Simulation summary

Formula	Symmetry	System	Theory	E_vac − E_CBM (semilocal DFT) [eV]	Semilocal ionization energy [eV]
CaCdSiSe4	Ama2	(110) surface	r²SCAN+rVV10	3.65	5.97